First-principles data

orthorhombic Pd1 Si1 [Pnma], MnP-type phase, cell edges b < a < c, stretched along [100] with zero transverse and shear stresses / r2SCAN (remark: past the first instability in r2SCAN) / shortest Pd–Pd bond length at peak stress among bonds present in the unstrained crystal: 2.88 Å / largest separation of initially neighboring palladium atoms at the highest stress reached: 3.34 Å / shortest Pd–Si bond length at peak stress among bonds present in the unstrained crystal: 2.47 Å / maximum Pd–Si bond length at peak stress (bonds as defined in the unstrained crystal): 2.68 Å / shortest Si–Si bond length at peak stress among bonds present in the unstrained crystal: 2.91 Å / largest separation of initially neighboring silicon atoms at the highest stress reached: 2.91 Å